r2SCAN+rVV10 predicts that BaSrAg2 (P4/nmm, No. 129) has a ρ of 5.21 g cm⁻³ and a total DOS at the Fermi energy of 0.481 per eV per atom.

r2SCAN+rVV10 gives Cs2SrI4 (I-42d, No. 122) a ρ of 4.48 g cm⁻³, an energy above the lowest-energy combination of other phases of 50 meV/atom and an atomization energy per atom of 3.16 eV/atom.

r2SCAN gives ZnTa2O6 (P42/mnm) a ρ of 8.42 g cm⁻³, an energy above the lowest-energy combination of other phases of 7 meV/atom and an atomization energy per atom of 6.61 eV/atom.

r2SCAN+U gives CaYV2O6 (P1, No. 1) a ρ of 4.92 g cm⁻³.